Calculated properties

Task: estimate the r²SCAN result for Ge2RhY (Immm).
Answer: average QTAIM charge of Y 1.73 e, average QTAIM charge of Rh -1.06 e and average QTAIM charge of Ge -0.33 e

Q: What does r²SCAN give for CuNi14Si (Amm2)?
A: The resistivity–mean free path product along the worst axis is 11.7 ×10⁻¹⁶ Ω m² and the transport spin polarization Pt is 45 %.

Task: estimate the r2SCAN+SOC result for AcNaO8W2 (I-4).
Answer: valence-band spin splitting 0.00 meV and spin splitting ΔCB 0.00 meV

Task: estimate the r2SCAN+rVV10 result for LaYSb2 (R-3m).
Answer: La-site Vzz 0.72 ×10²¹ V/m², La quadrupolar asymmetry parameter ηQ 0.00, La quadrupolar coupling magnitude 3.59 MHz, position of the highest-frequency peak in the lanthanum NQR spectrum 0.770 MHz, Y-site Vzz -0.28 ×10²¹ V/m² and Y quadrupolar asymmetry parameter ηQ 0.00

Task: estimate the r2SCAN+rVV10 result for GeTe4Zr4 (C2/m).
Answer: per-atom electron population of the occupied Zr(4d) states 3.1, barycentre of the filled part of the Zr 4d band referenced to the Fermi energy -2.76 eV, per-atom electron population of the occupied Ge(4s) states 1.3, barycentre of the filled part of the Ge 4s band referenced to the Fermi energy -9.29 eV, per-atom electron population of the occupied Ge(4p) states 3.1 and barycentre of the filled part of the Ge 4p band referenced to the Fermi energy -3.05 eV

Q: What does r2SCAN+rVV10 give for RbTlS3 (P21)?
A: The nearest-neighbour S–S distance is 2.06 Å, the NN Tl–S separation is 2.50 Å and the NN Rb–S separation is 3.20 Å.

Task: estimate the r2SCAN+rVV10 result for CaNaS4Ta (P2_1/m).
Answer: electron effective mass along the b axis 0.69 m_0, me* at 12° from [10−1] 1.4 m_0 and me* at 21° from [101] 3.5 m_0

Task: estimate the r²SCAN result for Au4Ca2GeZn3 (P-4m2).
Answer: density of states at the Fermi level 0.37 per eV per atom

Task: estimate the r²SCAN result for Dy2O4Sr (Pnma).
Answer: per-atom electron population of the occupied Dy(5d) states 1.3, barycentre of the filled part of the Dy 5d band referenced to the valence band edge Ev -2.03 eV, per-atom electron population of the occupied O(2p) states 5.0 and barycentre of the filled part of the O 2p band referenced to the valence band edge Ev -1.41 eV

Task: estimate the r²SCAN result for Sc3CuZn3 (Imm2).
Answer: saturation magnetic polarisation Js 0.072 T and spin polarization P at the Fermi energy 20 %

Task: estimate the r²SCAN result for NNiTi3 (Cmcm).
Answer: C44 91.7 GPa, C55 116 GPa and C66 93.9 GPa

Q: What does r²SCAN give for MnIn2IO8 (Cmmm)?
A: The c-axis electron effective mass is 0.35 m_0, the electron effective mass along a is 0.36 m_0 and the electron effective mass along the b axis is 0.46 m_0.